Calculated properties

monoclinic ordered Al0.5Ga1.5O3 (space group Cm) by MACE-MPA-0 (machine-learned potential) -> heat of formation -2.29 eV per atom
PtSe (space group P42/m) by SCAN (remark: doubtful: it includes the strain energy of another functional's geometry) -> heat of formation -0.39 eV per atom
tetragonal Ti2Ni2In (space group P4_2/mnm) by DFT-PBE -> heat of formation -0.41 eV per atom
ZrSnS4 (space group P3m1) by PBE+D3(BJ) -> heat of formation -1.09 eV per atom